Relaxed structures from a DFT study of these cases:
- bulk polar (Pca21) Hf0.5Zr0.5O2; ordered alloy, stress-free
- bulk hcp Ru; stress-free
- a shorted capacitor of polar (Pca21) Hf0.5Zr0.5O2 (111) between Ru(0001) electrodes; 6 cation planes thick, ordered alloy, hcp Ru strained to fit the film, abrupt single-domain model

They can include metastable forms, forms that only their symmetry keeps from distorting, and reference structures, such as a clean host or a free molecule. Many lattices were held, and may come from another functional. Learned potentials proposed many of the starting structures, and made any amorphous part.

A periodic stack of film and electrode (10 Hf, 48 O, 42 Ru, 4 Sn and 10 Zr atoms), relaxed in r2SCAN+rVV10 with its third lattice vector free:
114
Lattice="-3.4862 6.227 0 -7.2698 0 0 -1.5817 2.5772 30.7935" pbc="T T T"
Hf -8.948 3.227 0.154
O -3.516 2 0.479
O -9.036 5.388 0.919
O -6.932 2.944 0.953
O -0.645 0.403 1.699
O -4.586 3.771 1.913
O -6.809 6.229 2.061
O -1.859 3.206 2.253
Hf -3.555 2.048 2.741
O -5.472 1.175 2.761
Zr -7.281 2.1 2.883
Zr -8.67 5.281 2.989
Hf -5.166 5.35 3.075
O -6.935 4.116 3.493
O -1.761 1.214 3.798
O -3.221 5.116 3.871
O -4.106 2.543 4.623
O -8.067 5.856 4.947
O -6.828 2.122 5.058
O -5.349 5.331 5.207
O -8.963 3.306 5.658
Hf -7.016 4.149 5.73
Zr -3.507 4.217 5.832
Zr -1.407 1.174 5.907
Hf -5.161 1.257 6.019
O -10.426 6.233 6.437
O -3.214 1.03 6.823
O -5.228 3.333 6.758
O -7.589 4.649 7.598
O -8.075 1.748 7.878
O -3.038 4.235 7.998
O -5.347 1.221 8.147
O -5.175 5.415 8.612
Hf -10.507 6.268 8.652
Zr -6.985 6.342 8.779
Zr -4.884 3.285 8.88
Hf -8.652 3.361 8.976
O -3.155 2.126 9.399
O -8.728 5.456 9.705
O -6.703 3.148 9.774
O -11.093 6.799 10.524
O -4.245 3.878 10.832
O -6.512 6.367 10.921
O -8.842 3.319 11.107
O -5.175 1.361 11.502
Hf -3.239 2.141 11.654
Zr -6.998 2.217 11.722
Zr -8.395 5.418 11.786
Hf -4.842 5.488 11.896
O -6.616 4.253 12.274
O -1.456 1.318 12.709
O -10.172 5.391 12.711
O -3.82 2.75 13.552
O -7.591 6.228 13.592
O -6.521 2.257 13.906
O -4.994 5.33 14.046
O -8.591 3.667 14.202
Sn -6.761 4.431 14.395
Sn -3.161 4.389 14.708
Sn -4.876 1.408 14.846
Sn -1.094 1.422 14.786
O -10.137 6.348 15.322
O -5.595 3.702 16.031
O -7.429 5.416 16.191
Ru -3.758 3.501 17.29
Ru -1.743 1.716 17.399
Ru -10.493 6.179 17.442
Ru -7.867 7.079 17.392
Ru -6.449 2.545 17.497
Ru -8.544 4.302 17.474
Ru -5.829 5.231 17.453
Ru -3.354 1.991 19.446
Ru -8.009 2.852 19.49
Ru -5.363 3.745 19.513
Ru -2.793 4.626 19.461
Ru -7.405 5.524 19.524
Ru -4.809 6.421 19.464
Ru -9.425 7.296 19.491
Ru -6.448 2.561 21.604
Ru -3.809 3.456 21.569
Ru -8.493 4.35 21.593
Ru -5.842 5.253 21.591
Ru -10.518 6.138 21.596
Ru -7.884 7.035 21.593
Ru -5.279 7.908 21.582
Ru -8.009 2.847 23.722
Ru -5.358 3.744 23.719
Ru -2.777 4.629 23.724
Ru -7.409 5.521 23.714
Ru -4.788 6.426 23.728
Ru -9.449 7.292 23.728
Ru -6.813 8.203 23.741
Ru -6.42 2.572 25.804
Ru -8.48 4.354 25.804
Ru -5.859 5.239 25.797
Ru -7.867 7.002 25.826
Ru -3.827 3.448 25.867
Ru -10.529 6.106 25.858
Ru -5.277 7.909 25.892
Ru -7.894 2.943 27.843
Ru -5.37 3.725 27.833
Ru -7.38 5.522 27.803
Ru -9.418 7.271 27.807
Ru -2.745 4.572 27.873
Ru -4.838 6.404 27.915
Ru -6.896 8.156 27.953
O -9.399 7.03 29.771
O -2.654 4.199 29.917
O -7.221 3.635 29.953
O -4.868 6.761 30.02
O -7.043 7.917 30.315
Hf -5.113 8.763 30.647
Zr -6.774 5.758 30.683
Zr -8.923 8.78 30.728

A periodic stack of film and electrode (10 Hf, 48 O, 42 Ru, 4 Sn and 10 Zr atoms), relaxed in r2SCAN+rVV10 with its third lattice vector free:
114
Lattice="-3.4862 6.227 0 -7.2698 0 0 -0.1932 0.5086 31.0279" pbc="T T T"
Sn -8.893 3.401 0.079
Sn -5.194 3.363 0.153
O -4.06 1.779 0.673
O -6.985 2.64 0.744
O -8.608 5.348 0.719
O -0.555 0.271 1.667
O -1.925 3.172 2.093
O -4.726 3.693 2.102
O -3.305 0.057 2.385
Hf -3.557 2.014 2.784
Zr -7.258 2.068 2.845
O -5.517 1.12 2.917
Zr -8.641 5.306 2.908
Hf -5.149 5.381 3.112
O -7.022 4.051 3.477
O -1.62 1.269 3.822
O -3.174 5.008 3.887
O -4.036 2.45 4.701
O -8.112 5.771 5.004
O -6.796 2.128 5.125
O -5.352 5.322 5.198
Hf -7.018 4.13 5.732
O -8.95 3.254 5.791
Zr -3.468 4.201 5.825
Zr -1.382 1.162 5.941
Hf -5.142 1.217 6.023
O -10.441 6.21 6.477
O -5.18 3.338 6.777
O -3.194 0.952 6.866
O -7.538 4.592 7.651
O -8.074 1.705 7.955
O -3.014 4.228 8.051
O -5.339 1.2 8.163
O -5.159 5.397 8.67
Hf -10.487 6.244 8.688
Zr -6.968 6.313 8.79
Zr -4.874 3.28 8.865
Hf -8.625 3.353 8.986
O -3.156 2.103 9.43
O -8.693 5.447 9.75
O -6.673 3.099 9.832
O -0.303 0.507 10.599
O -4.256 3.875 10.849
O -6.502 6.313 10.997
O -8.809 3.332 11.138
O -5.159 1.276 11.622
Hf -3.221 2.141 11.607
Zr -6.982 2.188 11.73
Zr -8.343 5.384 11.841
Hf -4.824 5.458 11.967
O -6.587 4.21 12.424
O -1.474 1.34 12.707
O -10.147 5.305 12.814
O -3.881 2.774 13.41
O -7.652 5.995 13.813
O -6.567 2.179 13.906
O -5.004 5.489 14.173
O -8.604 3.501 14.512
Hf -6.697 4.245 14.571
Zr -3.214 4.267 14.722
Zr -1.047 1.285 14.782
Hf -4.859 1.356 14.806
O -9.997 6.357 15.402
O -2.944 1.622 15.511
O -5.017 3.376 15.539
Ru -5.92 0.377 17.465
Ru -3.127 1.343 17.535
Ru -7.862 2.285 17.584
Ru -5.245 3.185 17.56
Ru -2.573 4.027 17.628
Ru -7.303 4.882 17.557
Ru -4.659 5.786 17.598
Ru -7.369 0.751 19.596
Ru -4.768 1.619 19.553
Ru -2.128 2.509 19.627
Ru -6.805 3.427 19.629
Ru -4.16 4.298 19.622
Ru -8.814 5.199 19.619
Ru -6.217 6.067 19.599
Ru -5.813 0.463 21.709
Ru -3.219 1.336 21.697
Ru -7.848 2.229 21.712
Ru -5.235 3.107 21.688
Ru -2.614 4.01 21.719
Ru -7.278 4.9 21.726
Ru -4.658 5.787 21.699
Ru -7.387 0.728 23.835
Ru -4.748 1.63 23.848
Ru -2.144 2.508 23.836
Ru -4.176 4.291 23.833
Ru -6.194 6.082 23.831
Ru -6.787 3.388 23.854
Ru -8.837 5.175 23.858
Ru -5.831 0.468 25.931
Ru -7.865 2.212 25.948
Ru -7.265 4.89 25.931
Ru -3.228 1.329 25.979
Ru -5.23 3.122 25.955
Ru -2.656 3.986 25.97
Ru -4.652 5.758 25.969
Ru -8.818 5.169 27.903
Ru -6.191 6.089 27.95
Ru -7.369 0.702 27.974
Ru -4.775 1.532 28.05
Ru -2.103 2.438 27.997
Ru -6.958 3.439 27.995
Ru -4.061 4.372 28.115
O -5.365 3.177 29.175
O -7.888 4.497 29.574
O -2.102 2.154 30.141
O -3.603 4.653 30.372
Sn -4.062 0.702 30.486
Sn -0.529 0.684 30.665
O -5.861 5.817 30.761
